| Compound | Symmetry | System | Functional | Specific surface energy [J/m^2] |
|---|---|---|---|---|
| WTiSiC3 | P3m1 | (11-20) surface, 4.7 Å film | DFT-PBEsol | 2.05 |